Computed values

compound; space group; functional; bulk modulus [GPa]
MnNbB; P-62m, hexagonal; DFT-r2SCAN; 286
Cd4CsAs3; R-3m, rhombohedral; r2SCAN+rVV10; 42